First-principles data

[r2SCAN meta-GGA] B1 Mn1 Y1 [Cmcm]: volumetric mass density = 5.44 g/cm³, E_hull (compound itself excluded from the hull) = 240 meV per atom, cohesive energy Ec = 4.64 eV/atom, D(EF) = 0.55 per eV per atom